amorphous InGaZnO$_4$ generated with a cooling rate of 270 K/ps, O atom (neighbours Zn at 1.91 Å (which has 4 O), In at 2.11 Å (5 O), In at 2.15 Å (3 O); 3.48 Å from the defect) at an O vacancy holding one H (charge -1; as H on metal; the missing O was bonded to 2 In and 1 Ga; nearest metals Zn at 1.7 Å, In at 2.0 Å, In at 2.5 Å, Zn at 3.0 Å and Ga at 3.5 Å)
functional: r2SCAN
remark: such values missed their lab check; a learned potential made the glass; it may ionize in a larger cell; metals trap two of the electrons, and in HSE06 such forms are almost never as stable as charge +1
quadrupole coupling C_Q of ¹⁷O: 5.11 MHz
field-gradient asymmetry η: 0.44